DFT results

We ran HSE06 on the polar Pca2₁ phase of Hf$_{0.5}$Zr$_{0.5}$O$_2$ with 9.38 cat.% Sc and 9.38 cat.% V (stress-free, one Hf$_{13}$Zr$_{13}$Sc$_3$V$_3$O$_{64}$ SQS, monodomain, 1 = long axis, 3 = polarization direction with fluorite as the nonpolar reference) (remark: not checked against measurements) and found that its elastic modulus C11 is 277 GPa, its elastic modulus C22 is 351 GPa, its elastic modulus C33 is 366 GPa, its elastic modulus C23 is 120 GPa, its elastic modulus C13 is 72 GPa and its elastic modulus C12 is 100 GPa.
We ran r2SCAN+rVV10 on the polar Pca2₁ phase of HfO$_2$ with 3.12 cat.% Sr and 6.25 cat.% Ta (stress-free, one Hf$_{29}$Ta$_2$SrO$_{64}$ SQS, monodomain, 1 = long axis, 3 = polarization direction with fluorite as the nonpolar reference) (remark: not checked against measurements) and found that its elastic modulus C11 is 391 GPa, its elastic modulus C22 is 404 GPa, its elastic modulus C33 is 388 GPa, its elastic modulus C23 is 132 GPa, its elastic modulus C13 is 116 GPa and its elastic modulus C12 is 153 GPa.
We ran r2SCAN+rVV10 on polar orthorhombic (Pca21) HfO$_2$ with Lu on 6.25% of the cation sites and compensating vacancies on 1.56% of the O sites (one Hf$_{30}$Lu$_2$O$_{63}$ quasi-random supercell as a single-domain (111) film, equibiaxial strain of -2%, Voigt axes set with 1 on the long axis and 3 on the polarization vector counted from the fluorite structure) (remark: not checked against measurements) and found that its elastic modulus C11 is 437 GPa, its elastic modulus C22 is 417 GPa, its elastic modulus C33 is 408 GPa, its elastic modulus C23 is 144 GPa, its elastic modulus C13 is 145 GPa and its elastic modulus C12 is 185 GPa.
When Pca2_1 HfO$_2$:(La,Si) with 12.5% La and 6.25% Si on the cation sublattice and 3.12% charge-compensating V_O on the O sublattice (stress-free, one Hf$_{26}$La$_4$Si$_2$O$_{62}$ SQS, monodomain, 1 = long axis, 3 = polarization direction with fluorite as the nonpolar reference) is calculated with LDA (remark: not checked against measurements), the elastic modulus C11 is 304 GPa, the elastic modulus C22 is 351 GPa, the elastic modulus C33 is 338 GPa, the elastic modulus C23 is 136 GPa, the elastic modulus C13 is 111 GPa and the elastic modulus C12 is 141 GPa.
When polar o-HfO$_2$ with 12.5% of the cations replaced by Y, placed by filling adjacent cation planes normal to its b axis in turn, and 3.12% of the O sites vacant for compensation (stress-free Hf$_{28}$Y$_4$O$_{62}$ cell, monodomain, 1 = long axis, 3 = polarization direction with fluorite as the nonpolar reference) is calculated with r2SCAN+rVV10 (remark: not checked against measurements), the elastic modulus C11 is 365 GPa, the elastic modulus C22 is 389 GPa, the elastic modulus C33 is 388 GPa, the elastic modulus C23 is 128 GPa, the elastic modulus C13 is 112 GPa and the elastic modulus C12 is 142 GPa.
We ran PBEsol on polar orthorhombic (Pca21) Hf$_{0.75}$Zr$_{0.25}$O$_2$ with Mg on 6.25% of the cation sites and compensating vacancies on 3.12% of the O sites (stress-free, one Hf$_{23}$Zr$_7$Mg$_2$O$_{62}$ SQS, monodomain, 1 = long axis, 3 = polarization direction with fluorite as the nonpolar reference) (remark: not checked against measurements) and found that its elastic modulus C11 is 350 GPa, its elastic modulus C22 is 371 GPa, its elastic modulus C33 is 381 GPa, its elastic modulus C23 is 128 GPa, its elastic modulus C13 is 111 GPa and its elastic modulus C12 is 141 GPa.
We ran LDA on Pca2_1 ZrO$_2$:(La,Sc) with 6.25% La and 6.25% Sc on the cation sublattice and 3.12% charge-compensating V_O on the O sublattice (stress-free, one Zr$_{28}$La$_2$Sc$_2$O$_{62}$ SQS, monodomain, 1 = long axis, 3 = polarization direction with fluorite as the nonpolar reference) (remark: not checked against measurements; a more distorted form of the stress-free polar phase is lower) and found that its elastic modulus C11 is 349 GPa, its elastic modulus C22 is 359 GPa, its elastic modulus C33 is 362 GPa, its elastic modulus C23 is 132 GPa, its elastic modulus C13 is 129 GPa and its elastic modulus C12 is 151 GPa.